Simulation summary

crystal; symmetry; system; method; remark; result
(001)-oriented Co2P2O7 surface; P-1, no. 2; outermost layer 2 O, subsurface Co; r2SCAN+U; -; γ_surf 0.50 J/m²
(100)-oriented V7Al45 surface; C2/m, no. 12; outermost layer half a layer of Al, subsurface Al, V2Al2, 2 Al, 2 Al, 2 Al, Al, VAl, Al, 2 Al, 2 Al, 2 Al, V2Al2, Al, 2 Al and 2 Al and, on the other side, outermost layer half a layer of Al, subsurface 2 Al, 2 Al, 2 Al, 3 Al, Al, 2 V, Al, 3 Al, 2 Al, 2 Al, 2 Al, 2 Al and Al; r²SCAN; -; "surface energy averaged over both terminations 1.46 J/m²; average isotropic surface stress (positive = tensile) 1.8 N/m"
La2Zr2O7; C2/m; (111) surface, ending in O over O and La, from the bulk band edges; r²SCAN; -; conduction band minimum below the vacuum level 1.32 eV
(100)-oriented ZrCuGe2 surface; P4/nmm, no. 129; outermost layer ZrCuGe2, subsurface ZrCuGe2; r²SCAN; -; "perpendicular relaxation of the outermost zirconium atoms away from the slab's central plane -0.14 angstrom; perpendicular relaxation of the outermost copper atoms away from the slab's central plane -0.12 angstrom; perpendicular relaxation of the outermost germanium atoms away from the slab's central plane 0.04 angstrom"
ZrSiO4; I4_1/amd, no. 141; pair made of a missing O atom and La substituting for Zr; HSE; -; "(+/2+) defect level above the top of the valence band 0.13 eV; (+/2+) defect level below the bottom of the conduction band 6.32 eV; (-/+) defect level above the top of the valence band 3.69 eV; (-/+) defect level below the bottom of the conduction band 2.76 eV; (2-/-) defect level above the top of the valence band 6.23 eV; (2-/-) defect level below the bottom of the conduction band 0.22 eV"
cubic Y2O3; Ia-3; vacancy of O next to a vacancy of Y; r²SCAN; the host may rearrange around v_O–v_Y(+2); metastable (+/2+) defect level above the top of the valence band 0.79 eV
(111)-oriented C15 LuRh2 surface; -; outermost layer half a layer of Lu, subsurface Rh and, on the other side, outermost layer half a layer of Lu, subsurface 3 Rh; r²SCAN; -; "surface energy averaged over both terminations 2.05 J/m²; average isotropic surface stress (positive = tensile) 2.0 N/m"
(0001)-oriented LaPt2B surface; P6_222, no. 180; outermost layer B, subsurface LaPt2; r²SCAN; -; E_vac − EF 3.79 eV
MgCdTe2; P-4m2, no. 115; F substituting for Te, growth conditions most conducive to defect formation; r2SCAN+rVV10 with HSE06 band edges; -; defect formation energy at mid-gap 1.63 eV
beta-SnB4O7; -; missing B atom, 4b lattice site, (x, y, z) = (0.25, 0.82, 0.91), growth limit where this defect forms most easily; r2SCAN with HSE06 band edges; further charges may be stable; "formation energy at the VBM for charge state 0 4.98 eV; formation energy at the VBM for charge state -1 5.65 eV; formation energy at the VBM for charge state -2 6.68 eV; formation energy at the VBM for charge state -3 8.04 eV"
(131)-oriented Cd5ZnO6 surface; C2/m, no. 12; outermost layer Cd5ZnO6, subsurface Cd5ZnO6, from the bulk band edges; r²SCAN; -; IP 4.94 eV
Ni4Ir3; I4/mmm; (103) surface, ending in Ni over Ni and Ir; r²SCAN; -; tensile surface stress τ averaged over in-plane directions 2.2 N/m